monoclinic HfO2 (space group P21/c), interstitial H next to interstitial H, net spin 1 μB at charge -1 and 0 μB at charge -2, in a metastable form at charge -2 | r2SCAN + one-dimensional multiphonon theory with HSE06 coupling (remark: one charge is never the lowest (negative U); the pair isn't bound at some charges; one vibration describes it poorly; the carrier changes its orbital on the way; the host also self-traps holes; other routes probably dominate; depends on where the coupling is taken; such values missed their lab check badly, and real capture can be far faster) | σ_p (direct multiphonon, 300 K, q = -2) 6.2e-20 cm²